Calculated properties

* single interstitial Al atom in a-Pd$_{80}$Si$_{20}$, optimized from starting points in the largest free-volume pockets, avg. over sites: r2SCAN (remark: a learned potential made the glass) Bader charge of Al (at rest) 2.02 e, Bader volume of Al (at rest) 5.5 Å³, magnetic moment of Al (at rest) 0.0 μB, distance from Al to its nearest atom (at rest) 2.41 Å
* pristine Al(111), surface Al atom (bonded to 6 Al, and to 2 O of the adsorbate; 0.2 Å above the adsorbate-free surface's top heavy atom) beside reacted O3 (split into 3 × O (on Al)), adsorbate coverage of 0.91 per nm²: r2SCAN on r2SCAN+rVV10 geometries (remark: other products may be lower) Bader charge of Al (ground state) 1.35 e, Bader charge of Al (with the core hole, counting its charge) 0.47 e
* alpha-aluminum(III) oxide (No. 167), complex of carbon on the oxygen site and gallium on the aluminum site, charge -2, atom: Al with 3 O at 1.77 to 1.84 Å and 1 C at 1.99 Å, part of the defect: r2SCAN Bader charge of Al (ground state) 2.46 e, change in the Bader charge of Al (from the perfect crystal) -0.06 e
* clean CoSi$_2$(111) surface with Si–Co–Si trilayer termination, Al atom (bonded to 3 Cl, and to Co of the surface) of intact adsorbed AlCl3, adsorbate coverage of 0.91 per nm²: r2SCAN on r2SCAN+rVV10 geometries Bader charge of Al (ground state) 2.22 e, Bader charge of Al (with the core hole, counting its charge) 1.64 e, adsorbate's gain of Bader electrons with the core hole (which overstates the charge transfer) 1.28